Computed values

compound & symmetry & functional & result \\
\hline
Cs3KFeSe3 & P31c & r2SCAN+rVV10 & V/N 37.8 Å³/atom \\
Gd2Mg3Tl3 & Fmmm & DFT-LDA & magnetization M 0.00 μB per atom \\
sodium nickel manganese chloride Na$_2$Ni$_2$MnCl$_8$ & No. 12 & r2SCAN+U & highest magnetic moment on any atom 4.49 Bohr magnetons; saturation magnetic polarisation J$_s$ 0.00 T; magnetic energy difference ΔE = E$_{other}$ − E$_{FM}$ (lowest-energy other order) -1 meV per magnetic atom \\
intermetallic Np$_2$Ir$_3$In & No. 194 & DFT (r2SCAN) & calculated bandgap 0.00 eV \\